Calculated properties

With ωB97M-V//ωB97X-D3(BJ), we obtain for the dissociative attachment of a free electron to IrCl(PF₃) (gas phase, products Ir(PF₃)⁻ and Cl) (remark: not checked against measurements; unsure, as CCSD(T) disagrees; includes a large, rough spin-orbit shift; a ground state's spin is unsure) a thermochemical threshold energy at 0 K of 2.50 eV.